1. Ge monovacancy in the vicinity of the Si0.5Ge0.5(001)/SiO2 interface with Si0.5Ge0.5 epitaxially strained to Si, distance into Si0.5Ge0.5 from interface 2: 2.0 Å, first coordination shell of 1 Ge and 3 Si: r2SCAN (remark: one site in one model; shallow levels aren't counted; the defect moves or rebonds away from this site; includes a wider rearrangement of the stack) q (E_VBM ≤ E_F ≤ E_CBM, Si0.5Ge0.5) 0.00 e